DFT results

1. As<sub>2</sub>CaCu<sub>2</sub>Mg (P2<sub>1</sub>/m, #11): HSE06, on r2SCAN's cells pressure derivative of the HSE06 energy gap -18.3 meV per GPa, HSE06 band gap volume deformation potential 1.36 eV
2. ScAl3C3 (P63/mmc): HSE06, on r2SCAN's cells pressure derivative of the HSE06 energy gap -6.0 meV per GPa, HSE06 band gap volume deformation potential 1.06 eV